We ran HSE06 hybrid DFT on ordered CdS₀.₂Se₀.₈ in R3m, No. 160 and found that its volume is 28 Å^3/atom.
When KNa₂VSe₄ (potassium sodium vanadium selenide) in I4̄2m, No. 121 is calculated with r2SCAN meta-GGA, the average electron effective mass is 1.10 m_0.
When intermetallic La₂YNi₂ in Cmmm, No. 65 is calculated with HSE06 hybrid DFT (remark: without LO-TO splitting), the highest optical phonon frequency at Γ is 146 1/cm.
We ran DFT (PBEsol) on KRbCs₂Cl₃F in Pm, No. 6 and found that its transverse acoustic velocity v_T in polycrystalline form is 1.289 km/s and its Debye temperature derived from elastic moduli is 131.4 K.
We ran r2SCAN meta-GGA on zircon-type lutetium orthovanadate (ε_[110] = +1%, uniaxial) and found that its ε(0) is 12.
When KCaScF₆ (potassium calcium scandium fluoride) in P6̄, No. 174 is calculated with HSE06 hybrid DFT, the ΔE_f is -3.8 eV per atom.
When Gd4Pd3PtBi4 in P-43m is calculated with PET-OMat-S (machine-learned potential), the volume is 26 Å^3/atom.
When KZnSb (potassium zinc antimonide) in P6₃/mmc, No. 194 is calculated with r2SCAN meta-GGA (remark: without LO-TO splitting), the highest optical phonon frequency at Γ is 208 1/cm.
We ran DFT (PBEsol) on Mg₃Cd₃Se₅Te in P3m1, No. 156 and found that its directional harmonic mean hole mass ⟨1/m_h*⟩⁻¹ is 0.429 m_0.
We ran AM05 on BiLi₄RbCsSb in Pmm2, No. 25 and found that its volume is 32 Å^3/atom.
When Zn₄O₃S in I4̄2m, No. 121 (pressure: 12 GPa) is calculated with DFT (PBEsol) (remark: without LO-TO splitting), the highest optical phonon frequency at Γ is 559 1/cm.
When CsRb3H4Po4 in Imm2 is calculated with HSE06 hybrid DFT, the ΔE_f is -0.6 eV per atom.